Sc₂Ir₅GaB₂ (space group P4/mbm) by r2SCAN meta-GGA -> total magnetic moment per atom 0.0 μB per atom
SrCuSF (space group P4/nmm) by r2SCAN meta-GGA -> total magnetic moment per atom 0.0 μB per atom
NiCuSb (space group P4/nmm) by r2SCAN meta-GGA -> total magnetic moment per atom 0.0 μB per atom
Pd₂CuH₃ (space group Immm) by r2SCAN meta-GGA -> total magnetic moment per atom 0.0 μB per atom
NiPtP₄ (space group P2₁/c) by r2SCAN meta-GGA -> total magnetic moment per atom 0.0 μB per atom
Ag₃GaBr₄ (space group Pm3̄m) by r²SCAN+rVV10 -> total magnetic moment per atom 0.0 μB per atom
InS (space group Cmc2₁) by HSE06 hybrid DFT -> total magnetic moment per atom 0.0 μB per atom
Cs₂GeBr₂F₄ (space group I4/mmm) by DFT (PBEsol) -> total magnetic moment per atom 0.0 μB per atom
SrCaAg2Bi2 (space group P21/m) by DFT (PBEsol) -> total magnetic moment per atom 0.0 μB per atom
Ni3Hg2S2 (space group R-3m) by r2SCAN meta-GGA -> total magnetic moment per atom 0.0 μB per atom
LaTc₂P₂ (space group I4/mmm) by r2SCAN meta-GGA -> total magnetic moment per atom 0.0 μB per atom
ordered Ga₀.₂₅Al₀.₇₅N (space group Pm) by HSE06 hybrid DFT -> total magnetic moment per atom 0.0 μB per atom
NaScS2 (space group R-3m) by r²SCAN+rVV10 -> total magnetic moment per atom 0.0 μB per atom
Li₄MgInSn₄ (space group P4/mmm) by r2SCAN meta-GGA -> total magnetic moment per atom 0.0 μB per atom
Th₂CH₃ (space group R3̄m) by r2SCAN meta-GGA -> total magnetic moment per atom 0.0 μB per atom
Ba₅Ca₃Nb₉O₂₇ (space group R3) by r2SCAN meta-GGA -> total magnetic moment per atom 0.0 μB per atom
MgAlGe (space group P4/nmm) by r2SCAN meta-GGA -> total magnetic moment per atom 0.0 μB per atom
NaNiCu₃As₂ (space group R3m) by r2SCAN meta-GGA -> total magnetic moment per atom 0.0 μB per atom
BaSn₂Te₂S (space group Pmn2₁) by r2SCAN meta-GGA -> total magnetic moment per atom 0.0 μB per atom
TaSeS (space group R3m) by DFT-LDA -> total magnetic moment per atom 0.0 μB per atom
K₂TlClF₄ (space group P4/mmm) by r2SCAN meta-GGA -> total magnetic moment per atom 0.0 μB per atom
BaZnO₂ (space group C2/c) by r2SCAN meta-GGA -> total magnetic moment per atom 0.0 μB per atom
Rb₂ScInO₄ (space group I4̄) by r2SCAN meta-GGA -> total magnetic moment per atom 0.0 μB per atom
A15 Zr₃Sn (space group Pm3̄n) by DFT (PBEsol) -> total magnetic moment per atom 0.0 μB per atom
ZrCrB₄ (space group Cmmm) by DFT (PBEsol) -> total magnetic moment per atom 0.0 μB per atom
PaH₂ (space group Fm3̄m) by DFT (PBEsol) -> total magnetic moment per atom 0.3 μB per atom
Rb₂TlIBr₂ (space group P3̄m1) by r2SCAN meta-GGA -> total magnetic moment per atom 0.0 μB per atom
Mo₅NiGe₂ (space group I4/mcm) by r2SCAN meta-GGA -> total magnetic moment per atom 0.0 μB per atom
Rb₃Cl₂F₅ (space group P3̄m1) by r2SCAN meta-GGA -> total magnetic moment per atom 0.0 μB per atom
GeAsTe₃ (space group R3̄) by r²SCAN+rVV10 -> total magnetic moment per atom 0.0 μB per atom
Sc₄BCl₆ (space group Pbam) by r²SCAN+rVV10 -> total magnetic moment per atom 0.0 μB per atom
SrRhTl₃ (space group I4mm) by r2SCAN meta-GGA -> total magnetic moment per atom 0.0 μB per atom